DFT results

* Ti migration along the hcp Ru (11-24)[1-100] symmetric tilt GB: r2SCAN (remark: this method missed its lab check) activation energy including any defect formation (along [1-100]) 2.88 eV, activation energy including any defect formation (along [22-4-3]) 2.75 eV, activation energy in the easiest direction minus the bulk's -2.31 eV, activation energy in the easiest direction minus the bulk's, plus the segregation energy -2.68 eV